Calculated properties

Calculations on Li_In in bixbyite In2O3 (charge -1, spin 1/2, on the In site with 6 O at a mean 2.19 Å, about C1 symmetry, nucleus: In with 6 O at 2.09 to 2.28 Å, 2.28 Å from the atom with the most spin) with r2SCAN on HSE06 geometries (remark: this charge is never the stable one; the isotropic part lacks core polarization) yield an indium-115 isotropic HFC constant of -60.2 MHz and an axial hyperfine parameter b for indium-115 (with A∥ = a + 2b) of -2.05 MHz.